Simulation summary

We ran the study of doping limits (r2SCAN, against HSE06's band edges) on O13Pb4Sb2Sn2 (space group C2221) and found that its p-type doping limit above the valence-band top is 1.65 eV and its n-type doping limit below the conduction-band bottom is -0.69 eV.